DFT results

When the (001) surface of V2TaN [C2/m] (11.3 Å film) is calculated with AM05 (remark: doubtful: it includes the strain energy of another functional's geometry), the surface energy γ is 3.99 J m⁻². When Au_Pt in Cu3Pt2 [P4_2/m] (1 in 12) is calculated with DFT-LDA (remark: doubtful: it includes the strain energy of another functional's geometry), the substitution energy E_sub is 0.12 eV. When the (110) surface of NiFeTi4 [P4/mmm] (8.4 Å film) is calculated with r2SCAN meta-GGA, the surface energy γ is 2.14 J m⁻². When F_S (6-fold site) in Nb3S4 [P6_3/m] (1 in 16) is calculated with r2SCAN+D3(BJ)+SOC, the density of electronic states g(E) within roughly 0.4 eV on either side of the Fermi level is 0.394 states/eV per atom. When neutral Vac_C in Sc4C2F [R-3m] (28-atom cell, from the pure elements) is calculated with PET-MAD-S 1.6 (machine-learned potential), the E_f is 2.74 eV. When the (001) surface of KGeTe3 [P-1] (13.0 Å film) is calculated with r2SCAN meta-GGA, the theoretical lowest direct bandgap is 0.777 eV. We ran DFT (PBEsol) on the (110) surface of Al5Pd4Co [P4/mmm] (8.5 Å film) and found that its surface energy γ is 1.54 J m⁻². When S_Cl (site 3 of 3) in ReCl3 [R-3m] (1 in 18) is calculated with DFT-LDA, the total spin moment per cell is 1 Bohr magnetons and the largest single-site spin moment (m_max) is 0.240 Bohr magnetons. When the (100) surface of PtK2As2 [Cmcm] (9.5 Å film) is calculated with PET-OMAD-S (machine-learned potential), the surface energy γ is 0.31 J m⁻². When Pd3Ag [Cmmm] is calculated with v2-sregTM, the density of electronic states g(E) within roughly 0.4 eV on either side of the Fermi level is 1.079 states/eV per atom. We ran DFT (PBEsol) on the (101) surface of ZnCaBa4 [P4/mmm] (8.0 Å film) and found that its theoretical VBM–CBM gap is 0.00 eV. We ran OFR2 on Cd6S2SeTe3 [Cm] and found that its CBM effective mass is 0.09 m₀. We ran DFT (PBEsol) on neutral Vac_Ga (next to 4 Sb) in Ga3PSb2 [P3m1] (24-atom cell, from the pure elements) and found that its E_f is 1.67 eV. We ran HSE06 hybrid DFT on Sc4Sb4Se3S [I4mm] (remark: doubtful: it includes the strain energy of another functional's geometry) and found that its formation energy from the elements is -1.20 eV/atom. When the (101) surface of PtTl2Cl4Br2 [I4/mmm] (17.1 Å film) is calculated with HSE06 hybrid DFT, the surface energy γ is 0.04 J m⁻². We ran optPBE-vdW on Nb and found that its density of electronic states g(E) within roughly 0.4 eV on either side of the Fermi level is 1.469 states/eV per atom. When neutral Vac_Mn in MnCl2Br2 [P-1] (30-atom cell, from the pure elements) is calculated with rVV10, the E_f is 3.53 eV. When the (110) surface of AuNiTaTi [P4mm] (4.5 Å film) is calculated with HSE06 hybrid DFT, the workfunction is 4.28 eV. When ordered CdS0.75Te0.25 [Cm] is calculated with HSE06 hybrid DFT, the theoretical VBM–CBM gap is 0.69 eV. We ran r2SCAN+SOC on the (110) surface of BaPtPdAl2 [Cmme] (8.9 Å film) and found that its theoretical VBM–CBM gap is 0.00 eV. We ran HSE03 on V2WNbO8 [Cm] and found that its largest single-site spin moment (m_max) is 1.751 Bohr magnetons. We ran HSE06 hybrid DFT on the (11-20) surface of CdNa2STe [P3m1] (9.1 Å film) and found that its mean nearest-neighbour (NN) spacing is 2.649 Å, its film thickness (nucleus to nucleus) is 7.812 Å and its min. internuclear distance is 2.439 Å. We ran DFT-LDA on ZrTiV2N4 [R3m] (remark: doubtful: it includes the strain energy of another functional's geometry) and found that its formation energy from the elements is -1.72 eV/atom. We ran HSE06 hybrid DFT on the (110) surface of La2AsSe [P4/mmm] (9.1 Å film) and found that its theoretical VBM–CBM gap is 0.00 eV. When ZrY2P3 [I4/mmm] is calculated with PET-OMat-S (machine-learned potential) (remark: without LO-TO splitting), the highest-frequency Γ mode without LO–TO splitting is 323 1/cm. When the (010) surface of Cu3Co3Ta2 [Cm] (9.0 Å film) is calculated with HSE06 hybrid DFT, the density of electronic states g(E) within roughly 0.2 eV on either side of the Fermi level is 0.459 states/eV per atom. We ran HSE06 hybrid DFT on P substituting for Te (site 2 of 7) in HfPd3Te7Se [P3m1] (1 in 21) (remark: doubtful: it includes the strain energy of another functional's geometry) and found that its substitution energy E_sub is 0.83 eV. We ran r2SCAN meta-GGA on Zr4Pd3PtSnGeSi2 [Cm] and found that its CBM effective mass is 0.65 m₀. We ran r2SCAN meta-GGA on the (110) surface of TaZr3Si2 [Fmm2] (11.3 Å film) and found that its surface energy γ is 2.32 J m⁻². When TiZrMgO5 [C2/m] is calculated with r2SCAN meta-GGA, the volume is 12.4 Å^3/atom. When neutral Cu_Au in Cu4AuZr [F-43m] (24-atom cell) is calculated with DFT (PBEsol), the density of electronic states g(E) within roughly 0.4 eV on either side of the Fermi level is 0.453 states/eV per atom. We ran r2SCAN+rVV10 on Pt substituting for Ni in Ru3IrNiAl5 [P4mm] (1 in 4) and found that its substitution energy E_sub is -0.93 eV.